Relaxed structures from a DFT study of the etch step (*Ge)GeH2(OH) + H(g) → *Ge• + GeH3(OH)(g) (H• breaking the last Ge-Ge back bond) on Ge(111), with one H on each top Ge atom

They can include metastable forms and reference structures, such as a clean host or a free molecule. Learned potentials proposed many of the starting structures, and made any amorphous part.

A slab (Ge55H20O), relaxed in r2SCAN+rVV10 with the first 27 atoms held:
76
Lattice="11.9997 0 0 -5.9999 10.3921 0 0 0 25" pbc="T T F"
H 0 0 6
H 4 0 6
H 8 0 6
H -2 3.464 6
H 2 3.464 6
H 6 3.464 6
H -4 6.928 6
H 0 6.928 6
H 4 6.928 6
Ge 0 0 7.541
Ge 4 0 7.541
Ge 8 0 7.541
Ge -2 3.464 7.541
Ge 2 3.464 7.541
Ge 6 3.464 7.541
Ge -4 6.928 7.541
Ge 0 6.928 7.541
Ge 4 6.928 7.541
Ge 0 2.309 8.358
Ge 4 2.309 8.358
Ge 8 2.309 8.358
Ge -2 5.773 8.358
Ge 2 5.773 8.358
Ge 6 5.773 8.358
Ge -4 9.237 8.358
Ge 0 9.237 8.358
Ge 4 9.237 8.358
Ge 0.001 2.31 10.796
Ge 4.002 2.306 10.794
Ge 8.002 2.308 10.795
Ge -1.998 5.772 10.795
Ge 2 5.772 10.796
Ge 6.002 5.771 10.795
Ge -3.998 9.234 10.792
Ge 0.001 9.235 10.794
Ge 3.999 9.236 10.795
Ge 2.002 1.151 11.607
Ge 6.004 1.152 11.611
Ge 10.003 1.152 11.613
Ge 0.004 4.617 11.619
Ge 4.002 4.615 11.607
Ge 8.004 4.616 11.614
Ge -1.997 8.08 11.61
Ge 2.001 8.08 11.614
Ge 6.002 8.081 11.607
Ge 2.007 1.145 14.046
Ge 4.01 4.623 14.047
Ge -1.991 8.077 14.048
Ge 6.008 8.079 14.047
Ge 6.005 1.15 14.051
Ge 10.003 1.151 14.053
Ge 0 4.624 14.062
Ge 8.005 4.615 14.055
Ge 2.004 8.075 14.055
Ge -1.994 3.458 14.84
Ge 2.008 3.458 14.817
Ge 6.006 3.459 14.834
Ge -3.991 6.925 14.833
Ge -5.994 10.388 14.833
Ge -1.993 10.385 14.832
Ge 2.006 10.385 14.837
Ge 0.005 6.93 14.854
Ge 4.012 6.93 14.852
H 8.006 -0.001 16.378
H 2.018 3.423 16.366
H -1.996 3.454 16.381
H 6.004 3.456 16.377
H -3.991 6.928 16.375
H -0.009 6.936 16.391
H -5.988 10.384 16.375
H -1.995 10.386 16.373
Ge 3.935 6.863 17.279
H 2.404 5.122 17.469
O 2.419 6.041 17.757
H 5.136 6.113 17.872
H 3.797 8.245 17.909

A slab (Ge55H20O), relaxed in r2SCAN+rVV10 with the first 27 atoms held:
76
Lattice="11.9997 0 0 -5.9999 10.3921 0 0 0 25" pbc="T T F"
H 0 0 6
H 4 0 6
H 8 0 6
H -2 3.464 6
H 2 3.464 6
H 6 3.464 6
H -4 6.928 6
H 0 6.928 6
H 4 6.928 6
Ge 0 0 7.541
Ge 4 0 7.541
Ge 8 0 7.541
Ge -2 3.464 7.541
Ge 2 3.464 7.541
Ge 6 3.464 7.541
Ge -4 6.928 7.541
Ge 0 6.928 7.541
Ge 4 6.928 7.541
Ge 0 2.309 8.358
Ge 4 2.309 8.358
Ge 8 2.309 8.358
Ge -2 5.773 8.358
Ge 2 5.773 8.358
Ge 6 5.773 8.358
Ge -4 9.237 8.358
Ge 0 9.237 8.358
Ge 4 9.237 8.358
Ge 0 2.306 10.795
Ge 4.002 2.307 10.791
Ge 8.004 2.307 10.795
Ge -1.998 5.772 10.795
Ge 2 5.774 10.795
Ge 6.004 5.774 10.795
Ge -3.997 9.236 10.793
Ge 0.001 9.236 10.793
Ge 4.001 9.237 10.796
Ge 2.004 1.153 11.606
Ge 6.003 1.153 11.606
Ge 10.003 1.15 11.622
Ge 0.003 4.615 11.613
Ge 4.003 4.615 11.602
Ge 8.004 4.615 11.613
Ge -1.996 8.08 11.611
Ge 2.002 8.083 11.614
Ge 6.004 8.083 11.614
Ge 1.999 1.145 14.043
Ge 6.008 1.146 14.043
Ge 4.005 4.605 14.04
Ge 10.004 1.144 14.065
Ge 0.003 4.614 14.054
Ge 8.007 4.614 14.054
Ge -1.995 8.081 14.051
Ge 2.002 8.085 14.056
Ge 6.006 8.084 14.056
Ge 4.005 0 14.827
Ge -1.994 3.455 14.839
Ge 2.005 3.454 14.826
Ge 6.007 3.454 14.827
Ge -3.993 6.923 14.835
Ge 0.005 6.923 14.835
Ge 4.005 6.914 14.824
Ge -5.992 10.389 14.852
Ge 2.002 10.391 14.852
H 0.04 0.009 16.389
H 4.007 0 16.369
H 7.974 0.01 16.389
H -1.992 3.455 16.381
H 2.016 3.456 16.37
H 6 3.452 16.371
H -3.984 6.921 16.377
H 0 6.921 16.378
Ge 4.025 6.964 17.238
O 3.998 8.732 17.564
H 2.793 6.321 17.894
H 5.292 6.365 17.868
H 3.935 8.931 18.503

A slab (Ge55H20O), relaxed in r2SCAN+rVV10 with the first 27 atoms held:
76
Lattice="11.9997 0 0 -5.9999 10.3921 0 0 0 25" pbc="T T F"
H 0 0 6
H 4 0 6
H 8 0 6
H -2 3.464 6
H 2 3.464 6
H 6 3.464 6
H -4 6.928 6
H 0 6.928 6
H 4 6.928 6
Ge 0 0 7.541
Ge 4 0 7.541
Ge 8 0 7.541
Ge -2 3.464 7.541
Ge 2 3.464 7.541
Ge 6 3.464 7.541
Ge -4 6.928 7.541
Ge 0 6.928 7.541
Ge 4 6.928 7.541
Ge 0 2.309 8.358
Ge 4 2.309 8.358
Ge 8 2.309 8.358
Ge -2 5.773 8.358
Ge 2 5.773 8.358
Ge 6 5.773 8.358
Ge -4 9.237 8.358
Ge 0 9.237 8.358
Ge 4 9.237 8.358
Ge 0.002 2.307 10.794
Ge 4.001 2.305 10.793
Ge 8.003 2.308 10.795
Ge -1.998 5.773 10.794
Ge 2.001 5.771 10.793
Ge 6.002 5.775 10.796
Ge -4.001 9.234 10.796
Ge -0.001 9.238 10.792
Ge 4.006 9.235 10.796
Ge 2.003 1.151 11.612
Ge 6.004 1.153 11.612
Ge 10.004 1.151 11.612
Ge 0.003 4.616 11.61
Ge 4.004 4.614 11.604
Ge 8.003 4.617 11.611
Ge -1.997 8.081 11.611
Ge 2.002 8.082 11.601
Ge 6.003 8.08 11.629
Ge 0.003 4.615 14.05
Ge 4.004 4.612 14.041
Ge -1.999 8.079 14.049
Ge 2 8.082 14.039
Ge 2.001 1.147 14.052
Ge 10.01 1.149 14.051
Ge 6.004 1.152 14.053
Ge 8.007 4.62 14.05
Ge 6.01 8.08 14.079
Ge -1.995 3.458 14.832
Ge 2.005 3.458 14.829
Ge 6.008 3.464 14.833
Ge 0.005 6.925 14.827
Ge 3.995 6.92 14.832
Ge -1.995 10.387 14.833
Ge 2.009 10.389 14.832
Ge -3.987 6.92 14.852
Ge -5.995 10.391 14.854
H 0.006 0.018 16.392
H -1.992 3.458 16.374
H 2.01 3.465 16.372
H 6.006 3.466 16.375
H -3.957 6.908 16.389
H 0.017 6.924 16.371
H -1.992 10.385 16.375
H 2.012 10.382 16.374
Ge 3.994 6.923 17.254
O 5.56 7.707 17.655
H 3.977 5.52 17.879
H 2.859 7.755 17.87
H 5.776 7.629 18.589

A slab (Ge55H20O), relaxed in r2SCAN+rVV10 with the first 27 atoms held:
76
Lattice="11.9997 0 0 -5.9999 10.3921 0 0 0 25" pbc="T T F"
H 0 0 6
H 4 0 6
H 8 0 6
H -2 3.464 6
H 2 3.464 6
H 6 3.464 6
H -4 6.928 6
H 0 6.928 6
H 4 6.928 6
Ge 0 0 7.541
Ge 4 0 7.541
Ge 8 0 7.541
Ge -2 3.464 7.541
Ge 2 3.464 7.541
Ge 6 3.464 7.541
Ge -4 6.928 7.541
Ge 0 6.928 7.541
Ge 4 6.928 7.541
Ge 0 2.309 8.358
Ge 4 2.309 8.358
Ge 8 2.309 8.358
Ge -2 5.773 8.358
Ge 2 5.773 8.358
Ge 6 5.773 8.358
Ge -4 9.237 8.358
Ge 0 9.237 8.358
Ge 4 9.237 8.358
Ge 0.003 2.309 10.794
Ge 4.002 2.307 10.794
Ge 8.002 2.308 10.794
Ge -1.997 5.772 10.794
Ge 2.002 5.772 10.795
Ge 6.002 5.772 10.793
Ge -3.996 9.238 10.793
Ge 0.002 9.235 10.795
Ge 4.002 9.235 10.794
Ge 2.003 1.153 11.613
Ge 6.003 1.152 11.612
Ge 10.004 1.153 11.607
Ge 0.003 4.617 11.613
Ge 4.004 4.616 11.608
Ge 8.004 4.617 11.611
Ge -1.996 8.081 11.612
Ge 2.004 8.08 11.614
Ge 6.006 8.081 11.605
Ge 10.01 1.155 14.046
Ge 4.003 4.617 14.048
Ge 6.003 8.077 14.043
Ge 2.007 1.152 14.053
Ge 6 1.153 14.053
Ge 0.005 4.619 14.053
Ge 8.005 4.616 14.051
Ge -1.992 8.077 14.051
Ge 2.005 8.068 14.057
Ge -1.993 3.461 14.834
Ge 2.005 3.462 14.837
Ge 6.005 3.463 14.833
Ge -3.995 6.926 14.832
Ge 0.003 6.922 14.849
Ge -5.993 10.385 14.831
Ge -1.995 10.384 14.837
Ge 2.009 10.388 14.817
Ge 4.013 6.922 14.855
H 8.016 0.018 16.367
H -1.993 3.453 16.376
H 2.007 3.459 16.379
H 6.007 3.464 16.376
H -3.997 6.923 16.374
H -0.001 6.919 16.387
H -1.991 10.385 16.379
H 6.001 10.385 16.374
Ge 3.962 6.97 17.293
H 2.417 8.696 17.507
O 2.471 7.794 17.837
H 3.828 5.58 17.907
H 5.187 7.698 17.865

A slab (Ge55H20O), relaxed in r2SCAN+rVV10 with the first 27 atoms held:
76
Lattice="11.9997 0 0 -5.9999 10.3921 0 0 0 27.5" pbc="T T F"
H 0 0 6
H 4 0 6
H 8 0 6
H -2 3.464 6
H 2 3.464 6
H 6 3.464 6
H -4 6.928 6
H 0 6.928 6
H 4 6.928 6
Ge 0 0 7.541
Ge 4 0 7.541
Ge 8 0 7.541
Ge -2 3.464 7.541
Ge 2 3.464 7.541
Ge 6 3.464 7.541
Ge -4 6.928 7.541
Ge 0 6.928 7.541
Ge 4 6.928 7.541
Ge 0 2.309 8.358
Ge 4 2.309 8.358
Ge 8 2.309 8.358
Ge -2 5.773 8.358
Ge 2 5.773 8.358
Ge 6 5.773 8.358
Ge -4 9.237 8.358
Ge 0 9.237 8.358
Ge 4 9.237 8.358
Ge 0.001 2.31 10.795
Ge 4.002 2.306 10.793
Ge 8.002 2.308 10.795
Ge -1.997 5.772 10.795
Ge 2 5.773 10.795
Ge 6.003 5.771 10.794
Ge -3.997 9.235 10.792
Ge 0.001 9.236 10.793
Ge 4 9.236 10.795
Ge 2.003 1.152 11.607
Ge 6.004 1.152 11.611
Ge 10.004 1.152 11.613
Ge 0.004 4.618 11.618
Ge 4.003 4.615 11.606
Ge 8.004 4.616 11.614
Ge -1.997 8.081 11.609
Ge 2.001 8.081 11.614
Ge 6.003 8.081 11.607
Ge 2.008 1.145 14.045
Ge 4.011 4.624 14.045
Ge -1.989 8.077 14.047
Ge 6.01 8.08 14.046
Ge 6.007 1.15 14.05
Ge 10.004 1.152 14.053
Ge 0.001 4.625 14.061
Ge 8.006 4.616 14.055
Ge 2.005 8.075 14.055
Ge -1.993 3.459 14.839
Ge 2.009 3.459 14.815
Ge 6.007 3.459 14.833
Ge -3.989 6.926 14.832
Ge 4.013 6.931 14.85
Ge -5.993 10.389 14.833
Ge -1.991 10.385 14.831
Ge 2.007 10.386 14.836
Ge 0.006 6.93 14.853
H 8.008 0 16.378
H 2.02 3.425 16.364
H -1.994 3.456 16.38
H 6.004 3.456 16.376
H -3.989 6.929 16.374
H -0.009 6.937 16.389
H -5.987 10.384 16.375
H -1.993 10.386 16.373
Ge 3.937 6.856 17.277
H 2.392 5.125 17.448
O 2.416 6.04 17.75
H 5.134 6.097 17.866
H 3.807 8.235 17.914

A slab (Ge55H21O, net moment 1 μB), relaxed in r2SCAN+rVV10 with the first 27 atoms held:
77
Lattice="11.9997 0 0 -5.9999 10.3921 0 0 0 27.5" pbc="T T F"
H 0 0 6
H 4 0 6
H 8 0 6
H -2 3.464 6
H 2 3.464 6
H 6 3.464 6
H -4 6.928 6
H 0 6.928 6
H 4 6.928 6
Ge 0 0 7.541
Ge 4 0 7.541
Ge 8 0 7.541
Ge -2 3.464 7.541
Ge 2 3.464 7.541
Ge 6 3.464 7.541
Ge -4 6.928 7.541
Ge 0 6.928 7.541
Ge 4 6.928 7.541
Ge 0 2.309 8.358
Ge 4 2.309 8.358
Ge 8 2.309 8.358
Ge -2 5.773 8.358
Ge 2 5.773 8.358
Ge 6 5.773 8.358
Ge -4 9.237 8.358
Ge 0 9.237 8.358
Ge 4 9.237 8.358
Ge 0.002 2.311 10.795
Ge 4.002 2.307 10.793
Ge 8.002 2.308 10.795
Ge -1.995 5.77 10.795
Ge 2.001 5.771 10.796
Ge 6.001 5.769 10.795
Ge -3.996 9.237 10.79
Ge 0.001 9.237 10.793
Ge 3.999 9.237 10.795
Ge 2.003 1.152 11.606
Ge 6.004 1.153 11.611
Ge 10.004 1.153 11.612
Ge 0.005 4.617 11.623
Ge 4.002 4.614 11.613
Ge 8.004 4.617 11.612
Ge -1.997 8.08 11.606
Ge 2.001 8.08 11.613
Ge 6.005 8.081 11.599
Ge 2.008 1.158 14.043
Ge -1.988 8.079 14.043
Ge 6.017 8.087 14.035
Ge 6.003 1.151 14.052
Ge 10.005 1.153 14.052
Ge 0.01 4.619 14.068
Ge 4.002 4.611 14.056
Ge 8.006 4.615 14.053
Ge 1.998 8.08 14.057
Ge 0.011 0 14.827
Ge -1.992 3.461 14.838
Ge 6.008 3.46 14.836
Ge -3.988 6.926 14.827
Ge 4.019 6.932 14.814
Ge -1.997 10.386 14.828
Ge 2.007 10.39 14.836
Ge 2.006 3.456 14.853
Ge 0.002 6.926 14.853
H 8.007 0.001 16.378
H 2.015 3.417 16.389
H 6.012 3.454 16.378
H 10.001 3.454 16.38
H -3.995 6.933 16.37
H -0.025 6.948 16.389
H -5.984 10.38 16.37
H -1.997 10.384 16.37
Ge 3.986 6.897 17.241
O 2.442 6.023 17.519
H 5.159 6.099 17.837
H 3.921 8.294 17.874
H 2.277 5.877 18.456
H 4.117 6.697 19.689
